Calculated properties

With harmonic transition-state theory on optB88-vdW//rev-vdW-DF2, we obtain for the surface reaction MoO2Cl_ad → MoO2_ad + Cl_ad on Si-terminated Mo3Si(110) in the presence of 8.9 coadsorbed O per nm² (1.35 nm² cell) (remark: the same calculation in rev-vdW-DF2 missed its lab check on clean surfaces' barriers; the surface itself rearranges; the layer rearranges into a higher form than its reference, and a lower one may exist; the layer has a lower arrangement that the search missed) a log10 of the forward rate constant in s⁻¹ at 200 °C of 1.9, a log10 of the forward rate constant in s⁻¹ at 300 °C of 3.7 and a log10 of the forward rate constant in s⁻¹ at 400 °C of 5.0.
With HSE06//r²SCAN+rVV10, we obtain for HBr/4H-SiC(11-20) at 0.9 HBr nm⁻², from the clean surface (1.07 nm² cell) (remark: r2SCAN+rVV10 missed its lab check on level shifts) a change in the vacuum level from the unmodified surface, with potentials aligned deep in the slab of 0.12 eV.
Calculations on the Ti_Y defect in cubic yttrium oxide (charge +2, spin 1/2, on the Y site with 6 O at a mean 2.28 Å, about C1 symmetry, nucleus: O with 3 Y at 2.25 to 2.36 Å, with the most spin) with hybrid DFT (HSE06) yield a ¹⁷O A_iso of -41.3 MHz, an electron–nuclear dipolar coupling constant T for ¹⁷O (A∥ = A_iso + 2T) of -121 MHz, a ¹⁷O quadrupole coupling constant of -14.8 MHz, an asymmetry parameter η of 0.06, a spin density integrated over the atom's Voronoi cell of 0.819 electrons and a PAW-sphere s spin population of the atom of 0.011 electrons.
With r²SCAN+rVV10, we obtain for the reaction Si-O + HCl → Si-Cl + H-O of one molecule with one Si-O bond in amorphous phase of HfSiO4 (at one 1.61 Å bond picked for a low transition state, with the attacked Si bonded to 4 O, and the leaving O to 1 Si and 1 Hf at an angle of 109° to the bond) (remark: this method missed its lab check on reaction energies; a learned potential made the glass; other bonds change too; the search is unsure in glasses with a metal; the molecule splits at another bond first; the attacked bond doesn't fully break) a Δ_rE relative to the infinitely separated molecule and glass, negative if exoergic of -0.01 eV.
With LC-ωPBE, we obtain for a Si dangling bond (backed by two Si and one Ge) near the interface of nitrided SiO2 on Si0.75Ge0.25(110) strained to Si (0.6 Å into the Si0.75Ge0.25 from interface 1, total charge 0, reaction: Si• + H2 → Si-H + H) (remark: one path at one site in one model; an end point may not be fully relaxed; the same calculation in HSE06 missed its lab check) an energy of the separated products relative to the separated reactants of 0.96 eV.
Calculations on the reaction CH3CH2I* → CH2CH2I* + H* on Mo(110) precovered with 1.8 CH2CHCHCH2 per nm² (1.12 nm² cell) with optB88-vdW//rev-vdW-DF2 (remark: the same calculation in rev-vdW-DF2 missed its lab check on clean surfaces' barriers; an adsorbed state may be short-lived; the layer has a lower arrangement that the search missed; the saddle is mainly another motion than the bond's breaking; further bonds break past the saddle) yield a reverse reaction barrier with respect to separately adsorbed products of 0.52 eV.
Calculations on the band of the antisymmetric C-H stretch of CH3 bonded to N (the 3rd highest in wavenumber of 3 such; one mode per cell) at the reacting site after the step Ta(NMe2)5 → Ta(NMe2)4* + NMe2* on bare Ru(0001) (1.0 nm² cell) with DFT (PBEsol) (remark: not checked against measurements; another conformer than in r2SCAN+rVV10; the product may have lower forms) yield an infrared intensity I_⊥ (per cell, field perpendicular to the surface plane) of 2.7 km/mol.
Calculations on the surface reaction CoCl2* → CoCl* + Cl* on CoSi (100), Co/Si-terminated, carrying 8.5 Cl per nm² beforehand (1.17 nm² cell) with harmonic transition-state theory on rev-vdW-DF2 (remark: this method missed its lab check on clean surfaces' barriers; the barrier may be too high, as the path starts above the reactants' lowest state; the surface itself rearranges; the layer rearranges into a higher form than its reference, and a lower one may exist; any barrier to entering the layer is left out; only an estimate, as no saddle converged) yield a log10(s_r) at 300 °C, with s_r the reactive sticking coefficient without blocking by the layer of -7.0.
Calculations on the reaction GaCl(g) → GaCl* (adsorption of a growth species) on clean AlAs(110) (1.36 nm² cell) with HSE06-D3(BJ)//r²SCAN+rVV10 (remark: not checked against measurements) yield an adsorption energy, negative when bound of -1.90 eV.
Calculations on the gas-phase dissociative ionization e⁻ + VCl3(OtBu) → VCl2(OtBu)⁺ + Cl + 2 e⁻ with PBE0-D3(BJ)//ωB97X-D3(BJ) (remark: not checked against measurements) yield a thermodynamic threshold energy at 0 K of 11.30 eV.
With DFT (r2SCAN), we obtain for a Ga atom (bonded to 4 O; 3.81 Å from the defect) at an O vacancy with one H 3.1 Å away (charge -1; as H on metal; the missing O was bonded to 3 Ga; the metals nearest to the vacant site are Ga at 1.6 Å, Ga at 2.3 Å, Ga at 2.6 Å, Ga at 3.0 Å and Zn at 3.2 Å) in In-Ga-Zn oxide (amorphous, 1:4:1 metal atomic ratio) (remark: not checked against measurements; a learned potential made the glass; it may ionize in a larger cell; metals trap two of the electrons, and in HSE06 such forms are almost never as stable as charge +1; includes a lasting rearrangement of the glass; without the cell's charged background, about 0.2 eV higher per unit of positive charge; with the core hole its sign may differ) an initial-state Ga 1s core-level binding energy shift relative to the Ga average in the defect-free film of 0.48 eV and an initial-state contribution to the Ga 1s binding energy shift, referenced to the same atom with no defect present of 0.20 eV.
With DD-PBE0 on HSE06 geometries, we obtain for the B_Ga-Zn_Ga complex in gallium nitride (GaN) (charge 0, spin 1/2, about C1 symmetry, nucleus: Ga with 4 N at 1.89 to 1.95 Å, 1.94 Å from the atom with the most spin) (remark: the isotropic part lacks core polarization) a ⁶⁹Ga isotropic hyperfine coupling of -92.6 MHz and an anisotropic part (A∥ − a_iso)/2 of the ⁶⁹Ga hyperfine interaction of 1.04 MHz.